Simulation summary

Calculations on CrRuAs [#62] with PBE yield a density of 8.57 g/cm³, an energy above competing phases of 51 meV/atom, a cohesive energy of 4.76 eV/atom and a states at Fermi level of 0.04 per eV per atom.
Calculations on Rb3RhO4 [#139] with r2SCAN yield a density of 4.49 g/cm³, an energy above competing phases of 37 meV/atom and a cohesive energy of 3.57 eV/atom.
With r2SCAN, we obtain for K2RuSbO6 [#148] a density of 4.40 g/cm³, an energy above competing phases of 9 meV/atom and a cohesive energy of 4.33 eV/atom.
Calculations on rock-salt YN with PBE yield a density of 5.79 g/cm³, an energy above competing phases of -1699 meV/atom and a cohesive energy of 6.43 eV/atom. When it is measured, the density is 5.9 g/cm³ and the cohesive energy is 1197 kJ/mol (heats of formation).